Simulation summary

AlFI₃ adsorbed on the Al/Rh-terminated RhAl(110) surface by rev-vdW-DF2 (remark: an adsorbate has partly split; some starts fell apart, so it may be short-lived) -> Bader charge on the adsorbate (net) -0.27 e, ΔΦ_ads at an area of 1.01 nm² per adsorbate 0.04 eV, largest harmonic frequency of the adsorbed species 540 1/cm
the gas-phase reaction In(NEt2)3 + NH3 → In(NH2)(NEt2)2 + HNEt2 by PBE0-D3(BJ) -> magnitude of the imaginary frequency at the transition state 1297 1/cm, N-H distance of the breaking bond at the TS 1.267 angstrom, In-N distance of the breaking bond at the TS 2.236 angstrom, d(N-H) of the forming bond in the transition state 1.353 angstrom, d(In-N) of the forming bond in the transition state 2.223 angstrom
heterostructure of SiO₂ on 4H-SiC with (112̄0) substrate orientation, C atom (bonded to 1 C at 1.47 Å and 3 Si at 1.79 to 1.82 Å; bonded to the added C; 7.3 Å into the 4H-SiC from the interface) at interstitial C (charge -2; 6.5 Å into the 4H-SiC from the interface) in a stack by PBEsol ΔSCF on HSE06 geometries (remark: atoms' shifts narrowly missed their lab check; one small model of the interface) -> C 1s binding energy shift with respect to the same atom without the defect -1.58 eV, initial-state component of the C 1s CLS vs. the same atom in the defect-free cell -1.58 eV, final-state relaxation contribution to the C 1s BE shift vs. the same atom with no defect 0.00 eV
TiO₂ in non-crystalline form, reaction Ti-O + H2 → Ti-H + H-O of one molecule with one Ti-O bond, for one 2.22 Å bond chosen as representative, with 6 O around the Ti under attack and 4 Ti around the leaving O, at 101°, 109° and 141° to the bond by r²SCAN+rVV10 (remark: this method missed its lab check on reaction energies; a learned potential made the glass; other bonds change too; the search is unsure in glasses with a metal; reducing the cations instead may be far more favourable; includes a lasting rearrangement of the glass) -> energy of reaction from the separated gas molecule and glass, negative when energetically favored 1.76 eV
β-silicon carbide, indium substitutional on carbon, under the most favourable growth conditions for the dopant, Δμ_In = 0 eV and Δμ_C = -0.59 eV relative to the elemental phases by r²SCAN with HSE06 band edges (remark: not converged with the cell's size; the defect may not keep this charge in a larger cell; an unsure finite-size correction; not checked against measurements) -> formation energy at the VBM for charge state +5 5.46 eV
SiFI₃* ⟶ SiI₃* + F* at the Ni-terminated (100) facet of δ-phase Ni₂Si (lattice constants b < a < c) by optB88-vdW//rev-vdW-DF2 (remark: not checked against measurements) -> reaction energy relative to isolated adsorbed species, without coadsorbate interactions -0.60 eV
gaseous ZnH(NiPr2), name: (diisopropylamido)hydridozinc by ωB97X-D3(BJ) -> ZPE 5.488 eV
O vacancy with added F near the interface of orthorhombic Hf0.5Zr0.5O2(100) on amorphous SiO2, 0.3 Å from interface 1, on the orthorhombic Hf₀.₅Zr₀.₅O₂ side by HSE06 (remark: one site in one model) -> net spin polarization N↑ − N↓ in charge state +1 0.00 Bohr magnetons, shortest bond length of the F atom, to Zr, charge state +1 2.121 angstrom, partial charge of the fluorine atom from intrinsic atomic orbitals, charge state +1 -0.50 e
gas-phase ligand exchange Si(CH3)3(N(CH3)2) + BH3 → SiH(CH3)3 + BH2N(CH3)2 by transition-state theory with Eckart tunneling on r²SCAN-D4//ωB97X-D3(BJ) (remark: not checked against measurements; overstated, as the saddle lies below the reactants) -> common logarithm of the high-pressure limiting rate coefficient in cm³ molecule⁻¹ s⁻¹ at 100 °C -9.5, common logarithm of the high-pressure limiting rate coefficient in cm³ molecule⁻¹ s⁻¹ at 200 °C -10.3, common logarithm of the high-pressure limiting rate coefficient in cm³ molecule⁻¹ s⁻¹ at 300 °C -11.0, common logarithm of the high-pressure limiting rate coefficient in cm³ molecule⁻¹ s⁻¹ at 400 °C -11.5
[Al(HP₂O₇)(OH)(H₂O)₃]− in water, octahedral, singlet, ligand bound by 2 phosphoryl O, protonated at phosphoryl O; ligand, in any protonation state: pyrophosphate by B3LYP-D4/C-PCM with no outer waters -> bond length r(O-H) at the H bearing the most positive charge 0.972 angstrom, zero-point vibrational energy (ZPVE) 349.8 kJ mol⁻¹, CN(Al) 6
decomposition of adsorbed CF₃C(O)₂CHC(O)CF(O)O to adsorbed CF₃C(O)₂CHCO and adsorbed OCFO on the Cu(111) surface by harmonic transition-state theory on RPBE//rev-vdW-DF2 -> base-10 logarithm of the forward reaction rate constant in s⁻¹ at 200 °C 10.2, base-10 logarithm of the forward reaction rate constant in s⁻¹ at 300 °C 10.8, base-10 logarithm of the forward reaction rate constant in s⁻¹ at 400 °C 11.3, lg(k_rev/s⁻¹) at 300 °C, site-normalised, unit coverages -8.3
baddeleyite (zirconium dioxide), cerium substitutional on zirconium by DD-RSH-CAM (remark: not checked against measurements) -> 300 K emission peak width (FWHM) for capture of a VBM hole by the -1 charge state 0.76 eV
amorphous In-Ga-Zn oxide (In:Ga:Zn = 10:1:1), Ga atom (bonded to 4 O; 2.90 Å from the defect) at interstitial H (charge +1; as a hydroxyl; nearest metals In at 2.6 Å, In at 2.7 Å, In at 2.7 Å, Ga at 2.9 Å and In at 3.0 Å) by LAK on r²SCAN geometries (remark: such values missed their lab check; a learned potential made the glass; the sign means little, as η is near 1) -> ⁷¹Ga NMR quadrupolar coupling parameter C_Q -14.7 MHz
pristine RuAl(110), C atom (bonded to 2 H and 2 C; C-C 1.50 to 1.52 Å) of intact adsorbed Ru(EtCp)2, adsorbate coverage of 1.00 per nm² by r²SCAN ΔSCF on r²SCAN+rVV10 geometries (remark: its lab check passed, but had no case like this; partly dissociated, with a bond stretched by over 18%; at best metastable, as a reacted form is lower) -> C 1s core-level binding energy relative to E_F (calibrated against one experimental peak) 285.14 eV
polar orthorhombic (Pca21) ZrO2 with Ca on 3.12% of the cation sites and compensating vacancies on 1.56% of the O sites, (001) film at +1% biaxial strain, one quasi-random Zr31CaO63 cell by LDA (remark: not checked against measurements) -> ε_r^S (static, mean) 25.5, clamped out-of-plane dielectric constant of the film (static) 27.1, tr(ε_∞)/3 5.42, ε_11^S (static, a = long axis) 21.9, clamped static relative permittivity along b 27.6, ε_cc(0) at fixed strain, c being the polar axis 27.1
reaction Ir(hfac)(CO)2* → Ir(CF3C(O)CC(CF3)O)(CO)2* + H* on Ir(111), hfac: hexafluoroacetylacetonate by harmonic transition-state theory on optB88-vdW//rev-vdW-DF2 (remark: the same calculation in rev-vdW-DF2 missed its lab check on barriers) -> base-10 logarithm of the forward reaction rate constant in s⁻¹ at 200 °C 2.2, base-10 logarithm of the forward reaction rate constant in s⁻¹ at 300 °C 4.2, base-10 logarithm of the forward reaction rate constant in s⁻¹ at 400 °C 5.6, lg(k_rev/s⁻¹) at 300 °C, site-normalised, unit coverages 3.1, base-10 logarithm of the reactive sticking coefficient at 300 °C 0.0